DFT results

crystal, symmetry, functional, shear modulus (Hill average) [GPa], Young's modulus (Hill average) [GPa], Poisson's ratio (Hill average)
Sn2NBr, Pmn21, PET-MAD-S 1.6+D3(BJ) (machine-learned potential), 21.91, 52.28, 0.193